First-principles data

At the rev-vdW-DF2 level, the band of the O-H stretch of hydrogen-bonded OH bonded to Hf and Si (one mode per cell) at the reacting site after the step O-HfI3* + H → O-HfI2* + HI (earlier: HfI4 binds at O-H and loses I as HI) on hydroxylated (101) face of α-cristobalite SiO2 with 4.9 OH nm⁻² present as single silanols (lateral cell size 1.6 nm²) (remark: the product may have lower forms) shows an average length of the stretching bonds of 0.990 angstrom.